First-principles data

| formula | symmetry | method | remark | E_mix (ref. Sc3InN and La3InN, both Pm-3m) [meV atom⁻¹] |
|---|---|---|---|---|
| tetragonal In1 La2 N1 Sc1 | P4/mmm | HISS | doubtful: the cell and its end members may not have kept one structure | 81.07 |